DFT results

1. Rh(O2CH)2 + O2CH dissociation channel of the isolated Rh(O2CH)3 molecule: B2GP-PLYP-D3(BJ)//ωB97X-D3(BJ) (remark: not checked against measurements) 0 K bond dissociation energy 3.14 eV
2. gas-phase dissociation Ge(NMe2)3 → Ge(NMe2)2 + NMe2: r2SCAN-D4//ωB97X-D3(BJ) (remark: not checked against measurements) 0 K bond dissociation energy 1.04 eV
3. vapor-phase elimination of atomic Cl from SiCl(NCO) to give Si(NCO): B2GP-PLYP-D3(BJ)//ωB97X-D3(BJ) (remark: not checked against measurements) 0 K bond dissociation energy 4.39 eV
4. the gas-phase dissociation SiCl2(AsH3) → SiCl(AsH3) + Cl: CCSD(T)//ωB97X-D3(BJ) (remark: not checked against measurements) 0 K bond dissociation energy 4.17 eV
5. the gas-phase dissociation Mo(NtBu)(NH2) → Mo(NH2) + NtBu: r2SCAN-D4//ωB97X-D3(BJ) (remark: not checked against measurements; a structure keeps a stray imaginary mode) 0 K bond dissociation energy 4.57 eV
6. vapor-phase elimination of atomic H from GeH3(NCO) to give GeH2(NCO): ωB97M-V//ωB97X-D3(BJ) (remark: not checked against measurements) 0 K bond dissociation energy 3.49 eV
7. the gas-phase dissociation AsH2(iPr) → AsH(iPr) + H: CCSD(T)//ωB97X-D3(BJ) (remark: not checked against measurements) 0 K bond dissociation energy 3.10 eV
8. vapor-phase elimination of atomic H from CH3CHF to give CH3CF, parent molecule: 1-fluoroethyl radical: ωB97M-V//ωB97X-D3(BJ) (remark: not checked against measurements) 0 K bond dissociation energy 3.66 eV
9. gas-phase dissociation AlCl3(py) → AlCl2(py) + Cl, py: pyridine: B2GP-PLYP-D3(BJ)//ωB97X-D3(BJ) (remark: not checked against measurements) 0 K bond dissociation energy 5.33 eV
10. vapor-phase elimination of atomic F from SiFCl2I to give SiCl2I: r2SCAN-D4//ωB97X-D3(BJ) (remark: not checked against measurements) 0 K bond dissociation energy 6.27 eV
11. the gas-phase dissociation TiCl3(NH3) → TiCl2(NH3) + Cl: r2SCAN-D4//ωB97X-D3(BJ) (remark: not checked against measurements) 0 K bond dissociation energy 4.60 eV
12. gas-phase dissociation Mo(iPr)F5 → MoF5 + iPr: ωB97M-V//ωB97X-D3(BJ) (remark: not checked against measurements) 0 K bond dissociation energy 0.98 eV
13. vapor-phase elimination of atomic H from CHCl to give CCl: PBE0-D3(BJ)//ωB97X-D3(BJ) (remark: not checked against measurements; a ground state's spin is unsure) 0 K bond dissociation energy 3.22 eV
14. the gas-phase dissociation Zn(CH2tBu)Cl → ZnCl + CH2tBu: PBE0-D3(BJ)//ωB97X-D3(BJ) (remark: not checked against measurements) 0 K bond dissociation energy 2.97 eV
15. gas-phase dissociation RhCp(PMe3) → RhCp + PMe3: ωB97M-V//ωB97X-D3(BJ) (remark: not checked against measurements; a ground state's spin is unsure) 0 K bond dissociation energy 1.82 eV
16. the gas-phase dissociation ReO2Me → ReO2 + CH3: PBE0-D3(BJ)//ωB97X-D3(BJ) (remark: not checked against measurements) 0 K bond dissociation energy 3.33 eV